Simulation summary

Task: estimate the PET-OMat-S (machine-learned potential) result for Zr6Al2PN (C2/m).
Answer: incompressibility 113 GPa